Q: What does r2SCAN meta-GGA give for the S_Si defect in diamond cubic elemental silicon (charge state q = 0) (remark: rough, as its electronic state depends on the k-points; sensitive to a small gap between the defect's levels)?
A: The on-site spring constant k_min of sulfur in the most compliant direction is 4.0 eV/Å², the S self-force constant in the principal direction of intermediate stiffness is 4.0 eV/Å² and the S self-force constant along the stiffest principal axis is 6.5 eV/Å².